DFT results

CH3OH on O-precovered Ir(111) (9.7 O/nm²), cell cross-section 1.03 nm^2 by optB88-vdW//rev-vdW-DF2 (remark: the same calculation in rev-vdW-DF2 missed its lab check on clean surfaces; the layer rearranges into a higher form than its reference, and a lower one may exist; the search may have missed a lower arrangement of the layer) -> adsorption energy E_ads (negative = bound) -0.66 eV, ΔE_ads relative to the clean surface (positive = weaker adsorption) 0.06 eV
MgCp2 adsorbed on bare TiN(100), molecular adsorption, coverage 0.86 nm⁻² by vdW-DF2 (remark: the same calculation in r2SCAN+rVV10 missed its lab check; partly dissociated, with a bond stretched by over 18%) -> adsorption energy (negative if bound) -0.63 eV
CH3 on Al/Co-terminated CoAl(110) in the presence of preadsorbed Al(CH3) (6.6 × 10¹⁴ cm⁻²), cell cross-section 0.91 nm^2 by RPBE//rev-vdW-DF2 (remark: the same calculation in rev-vdW-DF2 missed its lab check on clean surfaces; the layer rearranges into a higher form than its reference, and a lower one may exist) -> adsorption energy E_ads (negative = bound) -0.43 eV, ΔE_ads relative to the clean surface (positive = weaker adsorption) 1.27 eV
HCHO adsorbed on Rh(111) precovered with 3.0 PF3 per nm², 1.01 nm² cell by r²SCAN+rVV10//rev-vdW-DF2 (remark: the same calculation in rev-vdW-DF2 missed its lab check on clean surfaces; the slab's lower magnetic state isn't used) -> adsorption energy E_ads (negative = bound) -1.42 eV, ΔE_ads relative to the clean surface (positive = weaker adsorption) -0.02 eV
CO2 adsorbed on Al/Cu-terminated η2-CuAl(001) (axes b < c < a) by RPBE//rev-vdW-DF2 (remark: the same calculation in rev-vdW-DF2 missed its lab check) -> adsorption energy E_ads (negative = bound) -0.77 eV, ΔEf (vs. H2O(g), CH4(g), H2(g)) 1.25 eV
HCOOH on F-precovered Mo(321) (10.8 F/nm²), cell cross-section 1.11 nm^2 by optB88-vdW//rev-vdW-DF2 (remark: the same calculation in rev-vdW-DF2 missed its lab check on clean surfaces) -> adsorption energy E_ads (negative = bound) -0.72 eV, ΔE_ads relative to the clean surface (positive = weaker adsorption) 1.04 eV
C2H5-precovered Ru(10-15) (5.9 C2H5 per nm²) with adsorbed HCOOH, cell cross-section 1.35 nm^2 by r²SCAN+rVV10//rev-vdW-DF2 (remark: the same calculation in rev-vdW-DF2 missed its lab check on clean surfaces; the layer rearranges into a higher form than its reference, and a lower one may exist; the layer has a lower arrangement that the search missed; the search may have missed a lower arrangement of the layer) -> adsorption energy E_ads (negative = bound) -0.68 eV
AlH3 adsorbed on the (100) facet of NiAl with Al as the terminating layer by r²SCAN+rVV10//rev-vdW-DF2 (remark: the same calculation in rev-vdW-DF2 missed its lab check) -> adsorption energy E_ads (negative = bound) -3.23 eV, ΔEf vs. Al(s) and H2(g) -1.69 eV
Si2Cl6 on Si-terminated tetragonal MoSi2(112) in the presence of preadsorbed chlorine (6.5 × 10¹⁴ atoms/cm²), cell cross-section 1.24 nm^2 by r²SCAN+rVV10//rev-vdW-DF2 (remark: the same calculation in rev-vdW-DF2 missed its lab check on clean surfaces; the surface itself rearranges; may include a further rebuilding of the surface) -> adsorption energy E_ads (negative = bound) -0.53 eV, ΔE_ads relative to the clean surface (positive = weaker adsorption) 0.06 eV
O3/α-cristobalite SiO2(101) with 4.9 NH2 nm⁻², molecular adsorption, coverage 0.61 nm⁻² by RPBE-D3//r²SCAN+rVV10 (remark: not checked against measurements; the surface is metastable, as it has a lower form; at best metastable, as a reacted form is lower in r2SCAN+rVV10) -> adsorption energy (negative if bound) -0.33 eV
Al(N(CH3)2)3 adsorbed on Al-terminated RuAl(100) precovered with 11.2 F per nm², cell cross-section 1.61 nm^2 by RPBE//rev-vdW-DF2 (remark: the same calculation in rev-vdW-DF2 missed its lab check on clean surfaces; the layer rearranges into a higher form than its reference, and a lower one may exist; the search may have missed a lower arrangement of the layer) -> adsorption energy E_ads (negative = bound) -0.62 eV
InMe3 adsorbed on graphite(0001), coverage 0.77 per nm², intact by r²SCAN+rVV10 (remark: not checked against measurements) -> adsorption energy (negative if bound) -0.63 eV
octafluorocyclobutane adsorbed on fluorinated monoclinic ZrO2(-111), with 18.0 F per nm², molecular adsorption, coverage 0.75 nm⁻² by HSE06-D3//r²SCAN+rVV10 (remark: not checked against measurements; the surface is metastable, as it has a lower form) -> adsorption energy (negative if bound) -0.36 eV
Pt(MeCp)Me3 adsorbed on hydroxylated β-Ga2O3(010), with 5.8 terminal OH and 5.8 bridging OH per nm², coverage 0.73 per nm², intact by rev-vdW-DF2//r²SCAN+rVV10 (remark: not checked against measurements) -> adsorption energy (negative if bound) -0.74 eV
CO/α-Al2O3(1-102), hydroxylated (terminal OH: 4.1 nm⁻², bridging OH: 4.1 nm⁻²), molecular adsorption, coverage 0.82 nm⁻² by RPBE-D3//r²SCAN+rVV10 (remark: not checked against measurements) -> adsorption energy (negative if bound) -0.63 eV
pyridine adsorbed on bare amorphous HfO2, molecular adsorption, coverage 0.84 nm⁻² by ωB97M-V//r²SCAN+rVV10 (remark: not checked against measurements; one small patch, and a learned potential made the glass) -> adsorption energy (negative if bound) -1.96 eV